Ru(0001) with adsorbed RuCl2(CO)2 | rev-vdW-DF2 | shortest bond from adsorbate Ru to surface Ru 2.43 Å | shortest bond from adsorbate C to surface Ru 2.05 Å | shortest bond from adsorbate Cl to surface Ru 2.50 Å | Ru-C bond length within the adsorbate 2.01 Å | C-O bond length within the adsorbate 1.18 Å | Ru-Cl bond length within the adsorbate 2.63 Å